Calculated properties

r2SCAN+rVV10 predicts that polar orthorhombic (Pca21) Hf0.5Zr0.5O2 with Gd on 6.25% of the cation sites and Ta on 6.25% of the cation sites (stress-free, one quasi-random Hf14Zr14Gd2Ta2O64 cell, uniform polarization reversal with the polar and spacer layers swapping roles) (remark: not checked against measurements; another path to the same state is lower) has a switching barrier E<sub>b</sub> of 84.5 meV per formula unit.